First-principles data

[HSE06] ZnTe (F-43m), vacancy of Te next to a vacancy of Zn, in its lowest form at each charge (remark: not checked against measurements): change in formation energy at a hydrostatic volume change of -1.5% (charge -2, Fermi level at the valence band top) = -159 meV, change in formation energy at a hydrostatic volume change of +1.5% (charge -2, Fermi level at the valence band top) = 118 meV, change in formation energy at -2% biaxial strain in the (001) plane in the most favourable orientation (charge -2, Fermi level at the valence band top) = -448 meV, change in formation energy at +2% biaxial strain in the (001) plane in the most favourable orientation (charge -2, Fermi level at the valence band top) = -118 meV, change in formation energy at -1% strain under uniaxial stress along [110] in the most favourable orientation (charge -2, Fermi level at the valence band top) = -203 meV, change in formation energy at +1% strain under uniaxial stress along [110] in the most favourable orientation (charge -2, Fermi level at the valence band top) = -40 meV
[rev-vdW-DF2] reaction 1/2 [RuCl2(CO)3]2(g) + Zn(C2H5)2(g) → Ru(s) + ZnCl2(g) + C2H4(g) + C2H6(g) + 3 CO(g) (remark: this method missed its lab check, putting depositions too far uphill): electronic reaction energy = 1.70 eV, reaction free energy with each gas at 1 bar (200 °C) = -1.58 eV, reaction free energy with each gas at 1 bar (300 °C) = -2.20 eV, reaction free energy with each gas at 1 bar (400 °C) = -2.82 eV
[RPBE//r2SCAN+rVV10] α-cristobalite SiO₂(101) with single silanols (one OH per surface Si) at 4.9 per nm², reaction O-Mn(iPr-amd)* + H2O + H2O → O-Mn(OH)* + HiPr-amd + H2O (co-reactant's ligand exchange; following O-H* + Mn(iPr-amd)2 → O-Mn(iPr-amd)* + HiPr-amd; the grafted Mn is bonded to one O and one OH of the surface; iPr-amd = N,N'-diisopropylacetamidinato), 1.63 nm² cell (remark: r2SCAN+rVV10 missed its lab check on barriers; a barrierless path may exist; a lower path may exist): activation barrier (from the adsorbed state) = 0.32 eV, transition-state energy (relative to the separated reactants) = -0.10 eV, reverse barrier (from the adsorbed products) = 0.59 eV, overall barrier (largest rise from any state to a later one, desorption included) = 0.54 eV
[r²SCAN] ordered Hf₀.₅Zr₀.₅O₂ (Pc, monoclinic), complex formed by a Sr-for-Hf substitution and a W-for-Hf substitution (Sr_Hf–W_Hf), an ordered alloy, in its lowest form at each charge (remark: the supercell may bias an open shell's anisotropy; not checked against measurements): lowest principal value of the elastic dipole (positive if it expands the crystal) (charge -2, Fermi level at the valence band top) = 11.4 eV, middle principal value of the elastic dipole (positive if it expands the crystal) (charge -2, Fermi level at the valence band top) = 17.9 eV, highest principal value of the elastic dipole (positive if it expands the crystal) (charge -2, Fermi level at the valence band top) = 23.5 eV